Simulation summary

## hawleyite (cadmium sulphide), (110) surface plane, 8.4 Å thick film
vdW-DF-cx results
IP: 6.07 eV
experimental value: CdS (phase not stated): ionisation energy = 6.7 eV (single crystal, (110) face, 1x1 surface)

## ordered Sn$_{0.5}$Ge$_{0.5}$S$_2$ [P2/m, #10], 2D sheet, 2 monolayers
PBE0@PBE results
IP: 7.39 eV

## tantala (010) [Cmmm, #65], 13.0 Å thick film
DFT (PBEsol) results
IP: 5.65 eV

## ordered GaP$_{0.5}$As$_{0.5}$ (100) [P$\bar{4}$m2, #115], 5.9 Å thick film
DFT (PBEsol) results
IP: 5.10 eV

## Ga$_4$AlP$_2$As$_3$ (100) [I$\bar{4}$m2, #119], 7.9 Å thick film
hybrid DFT (HSE06) results
IP: 5.62 eV

## InAlPSb [R3m], (11-20) surface, 6.3 Å film
DFT (PBEsol) results
IP: 5.00 eV

## α-quartz GeO2 [P3121], (0001) surface, 9.5 Å film
DFT (PBEsol) results
IP: 8.25 eV

## Bi$_2$Sb$_2$S$_3$Te$_3$, 2D sheet
DFT (r2SCAN) results
IP: 5.52 eV